Calculated properties

gaseous AlCl2(OCH2CF3), name: dichloro(2,2,2-trifluoroethoxo)aluminium by ωB97X-D3(BJ) → E_ZPE 1.406 eV
N in place of one W atom in the top plane of the W(100) surface, N relaxes off the site by r²SCAN+rVV10 on rescaled rev-vdW-DF2 geometries (remark: the same calculation in rev-vdW-DF2 missed its lab check on pure metals; metastable, as the impurity lies over 1 eV lower away from the site) → N-on-W defect formation energy E_f (chemical potentials: gas-phase NH3 − 3/2 H2 for N, elemental solid for W) -0.22 eV, E_seg (vs. equivalent site 4.6 Å deep, negative when this site is preferred) -3.51 eV
ruthenium aluminide (RuAl) (Pm-3m), mode I cleavage on (110), cleaved between atomic layers 2.11 Å apart, each surface terminated by both Ru and Al by r²SCAN (remark: not checked against measurements; r2SCAN probably overstates the clean faces' magnetism) → relaxed cleavage energy (sum over both faces, 1×1 cell) 4.88 J m⁻², rigid W_sep (both faces together, unrelaxed) 4.89 J m⁻², critical cleavage stress σ_c for rigid separation 35.4 GPa, opening displacement at peak traction 0.55 angstrom, unrelaxed cleavage energy per broken bond 0.48 eV
clean (111) facet of Pt, reaction SiMe3(NMe2) → C5H14NSi* + H* (by C-H scission; SiMe3(NMe2) = (dimethylamino)trimethylsilane), slab cell with a surface area of 1.07 nm² by r²SCAN+rVV10 (remark: this method missed its lab check on barriers; its electronic state is in doubt) → E_TS − E_IS, with the adsorbed state as initial state (IS) 0.53 eV, apparent activation energy relative to the separated reactants -1.02 eV
zinc blende indium(III) phosphide (F-43m), tungsten interstitial, under the most favourable growth conditions for the dopant, Δμ_W = -0.16 eV relative to the elemental phase by r²SCAN+rVV10 with HSE06 band edges (remark: a lower state may be missing; the defect may not keep this charge in a larger cell; an unsure finite-size correction; not checked against measurements) → energy of formation for net charge +5 with the electron chemical potential at the VBM 3.64 eV
layered hexagonal (held flat) AlN with Hf on 6.25% of the cation sites and compensating vacancies on 2.08% of the cation sites, stress-free, one quasi-random Al44Hf3N48 cell by r²SCAN+rVV10 (remark: not checked against measurements) → unit-cell edge length a 3.316 angstrom, lattice constant c 4.205 angstrom
polar o-phase (Pca21) ZrO2 (001) layer between two grounded Co-terminated CoSi2 (001) contacts, 8-cation-layer film, CaF2-type CoSi2 electrodes strained to the film's lattice, monodomain, sharp interfaces, polarization referenced to the cubic fluorite phase by LDA on r²SCAN+rVV10 geometries (remark: the same calculation in r2SCAN+rVV10 missed its lab check; includes any change in the interface's bonding) → ΔΦ_B for electrons (P away from electrode − P toward electrode) -1.00 eV
silicon (100)-(2×1) surface with one NH2 group and one hydrogen atom per dimer and the groups lined up on one side of the row, band of the wag of NH2 bonded to Si (mixed with the Si-N stretch of NH2 bonded to Si; 3 modes per cell) at the reacting site before the step N-H* + SiMe3(NMe2) → N-SiMe3* + HNMe2, A_cell = 1.2 nm² by r²SCAN+rVV10 (remark: less sure, as it couples to atoms that were held) → contribution of the assigned motion to the band 65 %
amorphous oxide with a metal composition of In:Ga:Zn = 5:1:6, O atom (bonded to 4 In; 2.71 Å from the defect) at an O vacancy holding one H (charge +1; as H on metal; the missing O was bonded to 3 In; nearest metals In at 2.1 Å, In at 2.3 Å, In at 2.6 Å, In at 2.9 Å and In at 3.3 Å) by r²SCAN (remark: not checked against measurements; a learned potential made the glass; without the cell's charged background, about 0.2 eV higher per unit of positive charge; with the core hole its sign may differ) → O 1s binding energy shift without final-state effects, relative to the O average in the defect-free film 0.37 eV, initial-state O 1s core-level binding energy shift relative to the same atom in the defect-free structure 0.36 eV
gas-phase dissociative ionization e⁻ + AsCl2(NHMe) → AsCl2 + NHMe⁺ (rearranged) + 2 e⁻ by B2GP-PLYP-D3(BJ)//ωB97X-D3(BJ) (remark: not checked against measurements) → thermochemical threshold at 0 K 8.74 eV
thin Ta layer, melted and quenched, on top of an fcc-Ir(111) surface, 26×10¹⁴ atoms/cm² in the layer, 2-sample average, 102 Å² lateral cell by r²SCAN (remark: not checked against measurements; a learned potential made the layer; so thin a layer can crystallize, which makes the result depend on the cell) → k∥-conserving fraction of electron reflection 0.42, probability of electron reflection into another band 0.50
amorphous oxide with a metal composition of In:Ga:Zn = 1:2:1, O atom (bonded to 1 In, 2 Ga and 1 Zn; 3.96 Å from the defect) at interstitial H (charge -1; as a hydroxyl; nearest metals Ga at 2.4 Å, Zn at 2.5 Å, Zn at 2.5 Å, In at 2.6 Å and Ga at 2.8 Å) by r²SCAN (remark: such values missed their lab check; a learned potential made the glass; metals trap two of the electrons, and in HSE06 such forms are almost never as stable as charge +1) → electric quadrupole coupling constant C_Q of the O-17 nucleus -2.21 MHz, η (EFG) 0.42